Calculated properties

Compound & Symmetry & Theory & Bulk modulus [GPa] \\
\hline
HfGaGe & Cmcm & DFT (r2SCAN) & 118 \\